Crystal & Space group & System & Functional & Result \\
\hline
CsCl-type CoSi & #221 & opposite spins on successive (110) layers & rVV10 & computed band gap 0.00 eV \\
MoAl5 & #150 & - & r2SCAN+rVV10 & density of states within about 0.4 eV of the Fermi level 0.216 states/eV per atom \\
WO2 & #60 & keeping the SnO2 lattice & SCAN+rVV10 & computed band gap 0.00 eV \\
CsNa2VSe4 & #121 & - & HSE06 & formation energy -1.08 eV per atom \\